Simulation summary

Q: What does PBEsol give for tetragonal C5SnN8 in I-4?
A: The crystallographic density D_x is 3.950 g cm⁻³, the mean nearest-neighbour distance is 1.389 Å, the a-axis length is 6.629 Å, the lattice constant c is 5.564 Å and the average Sn-site bond length (4 nearest neighbors) is 2.061 Å.

Q: What does rev-vdW-DF2 give for tetragonal SnGeSe2 in P4/nmm?
A: The crystallographic density D_x is 5.574 g cm⁻³, the mean nearest-neighbour distance is 2.799 Å, the a-axis length is 5.031 Å, the lattice constant c is 8.223 Å and the average Se-site bond length (4 nearest neighbors) is 2.799 Å.